DFT results

ScPt2Zn2Ga2 (R-3m), neutral Ga-on-Pt antisite, 28-atom cell
functional: r2SCAN
mean outward relaxation of the nearest neighbours around the defect: 0.054 angstrom
maximum host-atom displacement: 0.364 angstrom

TaIrSi (Pnma), neutral Si vacancy, 24-atom cell
functional: r2SCAN
mean outward relaxation of the nearest neighbours around the defect: -0.119 angstrom
maximum host-atom displacement: 0.244 angstrom

ordered In0.25Al0.75N (P21), neutral point defect In_Al (site 1 of 3), 32 atoms/cell
functional: HSE06
mean outward relaxation of the nearest neighbours around the defect: 0.196 angstrom
maximum host-atom displacement: 0.217 angstrom

intermetallic Nb2Cr3Co (R-3m), neutral point defect Co_Nb, 24 atoms/cell
functional: PBEsol
mean outward relaxation of the nearest neighbours around the defect: -0.043 angstrom
maximum host-atom displacement: 0.111 angstrom

ScZrNi2 (Fm-3m), neutral Sc-on-Ni antisite, 32-atom cell
functional: r2SCAN
mean outward relaxation of the nearest neighbours around the defect: 0.131 angstrom
maximum host-atom displacement: 0.159 angstrom

SnGeSb4Te8 (Pm), neutral point defect V_Sb (site 3 of 4), 28 atoms/cell
functional: r2SCAN+rVV10
mean outward relaxation of the nearest neighbours around the defect: -0.021 angstrom
maximum host-atom displacement: 0.220 angstrom

intermetallic Ta7Mo (Pmmm), neutral point defect Mo_Ta (site 4 of 5), 32 atoms/cell
functional: r2SCAN
remark: doubtful: the result may have an error that comes from the set-up or the analysis
mean outward relaxation of the nearest neighbours around the defect: -0.014 angstrom

LaAgCuGe2 (I-4m2), neutral La vacancy, 25-atom cell
functional: r2SCAN
mean outward relaxation of the nearest neighbours around the defect: -0.010 angstrom
maximum host-atom displacement: 0.056 angstrom